Computed values

Formula & Space group & Case & Theory & Remark & Result \\
\hline
HfNiSi & No. 166 & neutral missing Ni atom (7-fold site), supercell size: 36 atoms & r2SCAN+rVV10 & - & computed gap between filled and empty levels 0.000 eV \\
Li$_{2}$BaCd$_{2}$Ge$_{2}$ & No. 166 & (10$\bar{1}$1) face, d$_{slab}$ = 7.8 Å & PBEsol & - & work function 3.40 eV \\
ordered Sn$_{0.3}$Ge$_{0.1}$Si$_{0.6}$ & No. 160 & Bi-on-Sn substitution (site 2 of 3), substitution level 1/12 & LDA & doubtful: it includes the strain energy of another functional's geometry & substitution energy 0.96 eV \\
SbSeCl & No. 166 & 2D sheet, layer count 5 & r2SCAN+D3(BJ) & - & hole mass (harmonic mean over directions) 1.020 m_e \\
In$_{2}$GeSTe$_{2}$ & No. 156 & (11$\bar{2}$0) face, d$_{slab}$ = 8.3 Å & PBEsol & - & work function 4.65 eV \\
SrMg2Ag9 & R-3m & neutral Sr vacancy, 48-atom cell & r2SCAN & - & density of states within about 0.4 eV of the Fermi level 0.300 states/eV per atom \\
In2GaBP4 & Pm & - & r2SCAN & - & lattice constant a 6.680 Å; lattice constant b 3.861 Å; lattice constant c 6.781 Å \\
Ta3W3Mo & R3m & (11-20) surface, 4.5 Å film & r2SCAN & - & surface energy 3.02 J/m2 \\
BaSrSnBiO$_{6}$ & No. 216 & - & AM05 & doubtful: it includes the strain energy of another functional's geometry & energy of mixing from Ba2SnBiO6 and Sr2SnBiO6 in the Fm-3m structure 2.200 meV/atom \\
Rh$_{3}$CuAl$_{4}$ & No. 47 & neutral Al on the Rh site (site 1 of 2), supercell size: 32 atoms & r2SCAN & - & density of states within about 0.4 eV of the Fermi level 0.338 states/eV per atom \\
Pb$_{8}$Te & No. 139 & (0 0 1) face, d$_{slab}$ = 5.0 Å & LDA & doubtful: it includes the strain energy of another functional's geometry & surface energy 0.32 J/m2 \\
Cs$_{2}$AgBiI$_{2}$Br$_{4}$ & No. 139 & - & PET-MAD-S 1.6 (machine-learned potential) & doubtful: the cell and its end members may not have kept one structure & energy of mixing from Cs2AgBiBr6 and Cs2AgBiI6 in the Fm-3m structure 5.652 meV/atom \\
Mg$_{2}$Y$_{6}$C & No. 12 & - & r2SCAN & - & density of states within about 0.2 eV of the Fermi level 0.659 states/eV per atom \\
monoclinic InVO$_{4}$ & No. 12 & Cu-on-In substitution (site 1 of 2), substitution level 1/4 & PBEsol+SOC & - & net spin moment of the cell 1.996 μB; largest spin moment on one atom 0.850 μB; largest orbital moment on one atom, in size 0.090 μB \\
ordered Sr$_{0.7}$Ca$_{0.3}$ & No. 2 & Y-on-Sr substitution (site 2 of 4), substitution level 1/21 & PBEsol & - & lattice constant a 5.729 Å; lattice constant b 8.123 Å; lattice constant c 10.77 Å; mean distance from the doped site to its 12 nearest neighbours 3.971 Å; change in volume per atom -1.882 % \\
Rh$_{3}$Ni$_{2}$Pt$_{2}$ & No. 63 & - & LDA & - & density of states within about 0.4 eV of the Fermi level 1.683 states/eV per atom; largest spin moment on one atom 0.000 μB \\
CoPtNi2 & I4/mmm & (100) surface, 7.2 Å film & PET-OMat-S (machine-learned potential) & - & surface energy 2.24 J/m2 \\
LaY$_{2}$In$_{6}$ & No. 191 & neutral missing Y atom, pure-element reservoirs, 27-atom supercell & PBEsol & - & formation energy 2.39 eV \\
C$_{3}$N$_{2}$H$_{4}$I & No. 12 & 2D sheet, layer number N = 1 & r2SCAN+D4 & - & ionization potential 5.77 eV \\
Co2ZrTi2Ge4 & C2/m & - & PET-OMat-S (machine-learned potential) & - & bulk modulus 137 GPa \\
Sr$_{3}$Ni$_{4}$Ge$_{4}$ & No. 217 & neutral missing Sr atom, pure-element reservoirs, 33-atom supercell & PBEsol & - & formation energy 2.09 eV \\
ZrGeO4 & I41/a & V substituting for Ge, 1 in 8 & r2SCAN+rVV10 & - & net spin moment of the cell 1 μB; largest spin moment on one atom 0.793 μB \\
YbPb & No. 123 & (1 0 1) face, d$_{slab}$ = 13.8 Å & r2SCAN+D3(BJ) & - & work function 3.51 eV \\
IrRhZnAl & No. 216 & - & vdW-DF3-opt2 & - & density of states within about 0.2 eV of the Fermi level 0.257 states/eV per atom; mean Fermi velocity 8.835 10⁵ m/s \\